cubic gallium antimonide (GaSb) in F4̄3m, slip by 1/6[11-2] on (111), glide set, ε⊥ = −3% (tension positive), work against the corresponding fixed normal stress included | LDA on r²SCAN geometries (remark: not checked against measurements) | unstable stacking fault energy γ_usf with relaxation only normal to the slip plane 1238 mJ/m² | generalized stacking fault energy (GSFE) at the end of the slip path, relaxed only normal to the fault plane 61.0 mJ/m²
cubic zinc sulfide (ZnS) in F4̄3m, slip by 1/6[11-2] on (111), glide set, free-hole concentration of 10×10²⁰ cm⁻³ | HSE06 on r²SCAN geometries (remark: not checked against measurements) | unstable stacking fault energy γ_usf with relaxation only normal to the slip plane 665 mJ/m² | generalized stacking fault energy (GSFE) at the end of the slip path, relaxed only normal to the fault plane 6.5 mJ/m²
cubic cadmium telluride (CdTe) in F4̄3m, slip by 1/2[1-10] on (110) | HSE06 on r²SCAN geometries (remark: not checked against measurements) | unstable SFE with both in-plane and out-of-plane relaxation 456 mJ/m²
hexagonal germanium (Ge) in P6₃/mmc, slip by 1/3[1-100] on (0001), glide-set slip | LDA on r²SCAN geometries (remark: not checked against measurements) | unstable stacking fault energy γ_usf with relaxation only normal to the slip plane 1529 mJ/m² | generalized stacking fault energy (GSFE) at the end of the slip path, relaxed only normal to the fault plane -45.3 mJ/m²